First-principles data

Compound, Case, Theory, Remark, Initial-state Zn 1s binding-energy shift (relative to its element's mean in the defect-free film) [eV], Initial-state Zn 1s binding-energy shift (relative to the same atom without the defect) [eV]
InGaZnO4 in a low-density amorphous state at 5.24 g/cm³, "Zn atom (bonded to 4 O; 3.83 Å from the defect) at interstitial H (charge -1; as a hydroxyl; nearest metals Zn at 2.4 Å, Zn at 2.5 Å, Zn at 2.6 Å, In at 3.1 Å and Ga at 3.3 Å)", r2SCAN meta-GGA, "not checked against measurements; a learned potential made the glass; metals trap two of the electrons, and in HSE06 such forms are almost never as stable as charge +1; includes a lasting rearrangement of the glass; without the cell's charged background, about 0.2 eV higher per unit of positive charge; with the core hole its sign may differ", -0.52, 0.02